DFT results

| formula | space group | method | result |
|---|---|---|---|
| ZrPd4Zn3 | R-3m | r2SCAN | CIELAB lightness L* 75; CIE 1976 a* coordinate -2; yellowness (b*) 0.00; C* value in CIELAB color space 2 |
| SrFeF6 | P-1 | r²SCAN+U | K0 30 GPa |